First-principles data

When a molybdenum substitutional on titanium in ZrTiCN (P4/mmm, no. 123) (1 in 8) is calculated with r²SCAN, the lattice constant a is 3.207 Å, the lattice constant c is 4.430 Å, the mean distance from the doped site to its 6 nearest neighbours is 2.312 Å and the change in volume per atom is -0.039 %.
When ordered CsI0.75Br0.25 (Im-3m, no. 229) is calculated with PBE, the lattice constant a is 9.207 Å.